DFT results

Q: What does r2SCAN+rVV10 give for Cs₂Cd₃Cl₈ (cesium cadmium chloride) (space group C2/m, No. 12)?
A: The electron density of states mass is 0.47 m_e, the effective density of conduction states at 300 K is 8.1e+18 per cm³, the distance to the next conduction band is 1.23 eV, the hole mass is 15 m_e, the hole density of states mass is 15 m_e and the effective density of valence states at 300 K is 1.5e+21 per cm³.

Task: estimate the r²SCAN result for NaCePu₂S₄ (sodium cerium plutonium sulfide) (space group P2/m, No. 10).
Answer: states at the Fermi level per eV per atom of its element (Ce 5d) 0.23, states at the Fermi level per eV per atom of its element (Ce 4f) 0.24, states at the Fermi level per eV per atom of its element (Pu 6d) 0.18, states at the Fermi level per eV per atom of its element (Pu 5f) 1.30 and states at the Fermi level per eV per atom of its element (S 3p) 0.030

Task: estimate the r²SCAN result for Rh₄CuGe₂ (rhodium copper germanide) (space group R3̄m, No. 166).
Answer: elastic constant (C11) 317 GPa, elastic constant (C12) 167 GPa, elastic constant (C13) 151 GPa, elastic constant (C33) 316 GPa, elastic constant (C44) 80.9 GPa and elastic constant (C14) 4.8 GPa

Q: What does r2SCAN+rVV10 give for Nb1 Se1 Te1 (space group R3m, No. 160)?
A: The mean Bader basin volume (Nb) is 15.0 Å³, the mean Bader basin volume (Te) is 31.9 Å³ and the mean Bader basin volume (Se) is 27.6 Å³.

Q: What does r²SCAN give for Cu3SiS4 (space group I-42m)?
A: The interband ε2 (3 eV) is 0.29 and the interband ε2 (5 eV) is 8.7.

Task: estimate the r2SCAN+rVV10 result for Cs₂SrCaCl₆ (cesium strontium calcium chloride) (space group Fm3̄m, No. 225).
Answer: electrons per atom (filled shells, Cs 5p) 6.0, band centre from the valence band top (filled shells, Cs 5p) -6.00 eV, electrons per atom (filled shells, Cl 3p) 5.8 and band centre from the valence band top (filled shells, Cl 3p) -0.87 eV

Task: estimate the HSE result for Na₂CuRhF₈ (sodium copper rhodium fluoride) (space group P1̄, No. 2).
Answer: sizes of the largest moments within atomic spheres (Cu) 0.80 μB and sizes of the largest moments within atomic spheres (Rh) 0.61 μB

Q: What does r²SCAN give for N4 Si1 Ti6 (space group Cmcm, No. 63)?
A: The interband ε2 (3 eV) is 8.4 and the interband ε2 (5 eV) is 7.9.